DFT results

a single Pt adatom on Rh(111); transition-state theory on RPBE with PBEsol's prefactor (remark: the same calculation in r2SCAN+rVV10 missed its lab check on barriers; only a scale, as the barrier is under 3 kT); single-path hopping rate in the most favorable direction at 400 °C 7.5e+10 s⁻¹
Ti replacing Ni at the coincidence heterointerface of NiAl(110) and the Si-terminated (111) face of 3C-SiC, areal solute density 1/1.16 nm⁻², commensurate 10:14 surface cells, θ = 10.9°, ε(SiC) = 1.4%, -0.6%; PBEsol (remark: not checked against measurements; an idealized interface, with no sites tried inside the SiC); lowest segregation energy, referenced to a substitutional site in bulk NiAl (negative values favour segregation) -2.34 eV
rhodium aluminide (space group No. 221), W randomly substituted for Rh, 12% of Rh sites, equivalent to 6.1 per 100 total lattice sites; PBEsol; RMS atomic displacement from lattice sites 0.08 angstrom; largest eigenvalue of the strain tensor relative to the volume-matched perfect crystal, in any cell, accurate to within 2 points 0.6 %
amorphous Ga2O3, Ga atom (bonded to 5 O; 3.59 Å from the defect) at an O vacancy (charge 0; the missing O was bonded to 2 Ga; nearest metals Ga at 1.4 Å, Ga at 1.6 Å, Ga at 2.7 Å, Ga at 3.6 Å and Ga at 3.6 Å); r²SCAN (remark: such values missed their lab check; a learned potential made the glass; the sign means little, as η is near 1); ⁷¹Ga C_Q -16.2 MHz; η (EFG) 0.94
amorphous In-Ga oxide (In:Ga = 1:2), Ga atom (with a share of the trapped electrons; neighbours O at 1.91, 1.98, 2.08 and 2.10 Å; nearest metal In at 2.75 Å; 1.63 Å from the defect) at an O vacancy holding one H (charge -1; as H on metal; the missing O was bonded to 1 In and 2 Ga; nearest metals Ga at 1.6 Å, In at 1.7 Å, Ga at 2.1 Å, Ga at 3.2 Å and Ga at 3.8 Å); r2SCAN ΔSCF (remark: not checked against measurements; a learned potential made the glass; metals trap two of the electrons, and in HSE06 such forms are almost never as stable as charge +1; without the cell's charged background, about 0.2 eV higher per unit of positive charge); core-electron binding energy shift ΔCEBE of Ga 2p from the Ga mean in the defect-free film -0.29 eV
reaction AlH3(N(CH3)3)* → AlH2(N(CH3)3)* + H* on Ir(111) precovered with 2.5 Me-amd per nm², 1.61 nm² cell, Me-amd: N,N'-dimethylacetamidinate; RPBE//rev-vdW-DF2; transition-state level on the energy profile, with the gas-phase reactant as zero -0.76 eV
α-quartz SiO2 (space group P3221), S on O's site next to interstitial Na, charge 0, spin 1/2, about C1 symmetry, nucleus: Si with 4 O at 1.59 to 1.62 Å, 3.14 Å from the atom with the most spin; r2SCAN on HSE06 geometries; ∫(ρ↑ − ρ↓) dV over the atom's Voronoi cell 0.013 electrons
monoclinic ZrO2(-111), hydroxylated, with 2.3 terminal and 2.3 μ-OH and 2.3 H2O per nm², etch step *Zr + *OH + HF(g) + NH3(g) → *Zr-F + H2O(g) + NH3(g) (HF turning OH into H2O, with NH3 as the proton's relay), supercell cross-section 1.33 nm²; r2SCAN+rVV10; d(Zr–F) of the new bond in the product 2.00 angstrom
a 6-atom Bi cluster on bare RuO2(110), unreacted with the surface; RPBE (remark: the same calculation in r2SCAN+rVV10 missed its lab check; a larger cell may hold a lower, longer shape; the slab's magnetism may be an artefact); heaped or upright form energy, taken relative to the flat-lying form 0.04 eV
Al(CH3CH(CH2)CH3)(EtCp)(ads) → Al(CH3CH(CH2)CH3)(ads) + EtCp(ads) on RuAl(110) (mixed Al/Ru termination); rev-vdW-DF2 (remark: this method missed its lab check; an adsorbate's ring lies on the surface, and has nearly left its metal); transition-state energy relative to the adsorbed reactant 0.14 eV
α-aluminum oxide, complex formed by a hafnium atom occupying an aluminum lattice site and a nitrogen atom occupying an oxygen lattice site, charge -1, spin 1/2, about C1 symmetry, nucleus: Al with 6 O at 1.81 to 1.99 Å, 3.58 Å from the atom with the most spin; HSE06 (remark: the isotropic part lacks core polarization); isotropic ²⁷Al HFCC 18.8 MHz; b(²⁷Al) = (A_∥ − A_iso)/2 0.79 MHz
gaseous Si(OMe)3(acac)⁻, doublet, anion of: (acetylacetonato)trimethoxysilane; ωB97X-D3(BJ); shortest distance from the central silicon atom to a ligand oxygen atom 1.682 angstrom; maximum Si–O distance (central atom to ligand) 1.799 angstrom; min ∠O-Si-O 84 °; largest O–Si–O bond angle 175 °
PtSSe/HfS2 heterobilayer (top/bottom) in AbC/AcB stacking, upper layer Se-Pt-S bottom to top, atomic planes listed from the bottom, A/B/C for anions, layers strained to share one in-plane unit cell; rev-vdW-DF2 (remark: not checked against measurements); VBM relative to the vacuum level above -6.560 eV; energy of the conduction band bottom with the top-side vacuum level set to zero -6.065 eV
amorphous In-Ga oxide (In:Ga = 1:1), O atom (bonded to 2 In and 1 Ga; 3.66 Å from the defect) at an O vacancy (charge +2; the missing O was bonded to 1 In and 3 Ga; nearest metals Ga at 2.2 Å, Ga at 2.3 Å, Ga at 2.3 Å, In at 2.7 Å and Ga at 3.0 Å); r²SCAN (remark: such values missed their lab check; a learned potential made the glass); C_Q (e²qQ/h) of ¹⁷O 5.09 MHz; η (EFG) 0.53
bare Mo(110), ordered monolayer of the thiol C7H8S (R-SH → RS* + ½ H2, R = benzyl), 4.77 molecules per nm², 2 per cell; rev-vdW-DF2 (remark: this kind of calculation missed its lab check); film thickness from the topmost atom of the uncoated substrate to the topmost atom of the monolayer, ignoring hydrogen 6.9 angstrom
monoclinic hafnia (space group No. 14), complex formed by a nitrogen atom occupying an oxygen lattice site and a tin atom occupying a hafnium lattice site, charge +2, spin 1/2, on the O site with 3 Hf at a mean 2.08 Å, about C1 symmetry, nucleus: Hf with 7 O at 2.05 to 2.26 Å, 3.06 Å from the atom with the most spin; r2SCAN on HSE06 geometries (remark: the isotropic part lacks core polarization); ¹⁷⁷Hf Fermi contact hyperfine interaction 17.5 MHz; ¹⁷⁷Hf dipolar HFC A_dip (A∥ = A_iso + 2A_dip) 1.46 MHz